Within r2SCAN+rVV10, the etch step *InF2 + *O + HF(g) + HF(g) → *InF2-F + *O-H + HF(g) (HF splitting its H-F bond over InF2 and O, with a second HF as the proton's relay) on fluorinated (111)-oriented bixbyite In2O3 surface with 3.4 × 10¹⁴ bridging F atoms/cm² (supercell cross-section 1.78 nm²) is found to have a product In-F bond length (new bond) of 2.02 Å and a product O-H bond length (new bond) of 1.00 Å.